First-principles data

Compound & Symmetry & Case & Method & Result \\
\hline
ordered In$_{0.4}$Ga$_{0.4}$Al$_{0.2}$As$_{0.4}$P$_{0.6}$ & Cm & - & DFT (PBEsol) & m$_{h}$* (harmonic average over directions) 0.155 mₑ; mixing enthalpy with respect to Cm In$_{2}$Ga$_{2}$AlP$_{5}$ and Cm In$_{2}$Ga$_{2}$AlAs$_{5}$ 4.342 meV atom⁻¹ \\
4H-Ge & P63/mmc & neutral Ge vacancy (site 1 of 2), 72-atom cell, from the pure elements & GFN1-xTB (tight binding) & formation energy E$_{f}$ 0.4 eV \\